Computed values

Within r²SCAN, K2P4O11 (C2) is found to have a cell volume per atom of 15.2 Å3/atom.

Within r²SCAN+U+rVV10, VMoO5 (P4/n) is found to have a heat of formation of -2.09 eV/atom.

Within r²SCAN+rVV10, Ta4W4NiSe (P4/nmm, tetragonal) is found to have a total magnetic moment per atom of 0.00 μ_B/atom.

Within r²SCAN+U, Li5Mn4O10 (P1) is found to have a calculated lowest direct bandgap of 1.85 eV.

Within r²SCAN+U, La3Mn2NbO9 (P-3m1, trigonal) is found to have a theoretical density of 6.29 g/cm^3.

Within r²SCAN, Ti4CoBi2 (I4/mcm, tetragonal) is found to have a heat of formation of -0.33 eV/atom.

Li2NiRhB (Cm) was studied in r²SCAN, where its cell volume per atom equals 12.8 Å3/atom.

Within r²SCAN, VMoP2 (P63/mmc, hexagonal) is found to have a theoretical density of 6.27 g/cm^3, an energy above the lowest-energy combination of other phases of -2 meV per atom, an atomisation energy per atom of 5.08 eV/atom and a Fermi-level density of states of 0.56 per eV per atom.

Within r²SCAN+rVV10, PdNb2S5 (Cmcm, orthorhombic) is found to have a cell volume per atom of 20.6 Å3/atom.

Ba3CuPdO5 (Cmmm, orthorhombic) was studied in r²SCAN, where its cell volume per atom equals 17.8 Å3/atom.

Within r²SCAN, Lu2YFe3Al3 (R-3m) is found to have a heat of formation of -0.31 eV/atom.

Within HSE, NdCuSe2 (P21/c, monoclinic) (remark: 4f levels left out) is found to have a calculated bandgap energy of 1.62 eV.

Within r²SCAN, silver orthoborate-II (R-3c, rhombohedral) is found to have a calculated lowest direct bandgap of 1.58 eV.

Within r²SCAN, NbMnRh2 (Fm-3m, cubic) is found to have a calculated bandgap energy of 0.00 eV.

CaCu(CO3)2 (P21/c, monoclinic) was studied in r²SCAN, where its heat of formation equals -1.78 eV/atom.

Within r²SCAN+rVV10, RbTi2HTe2 (P4/mmm) is found to have an energy above the lowest-energy combination of other phases of -24 meV per atom and a Fermi-level density of states of 0.47 per eV per atom.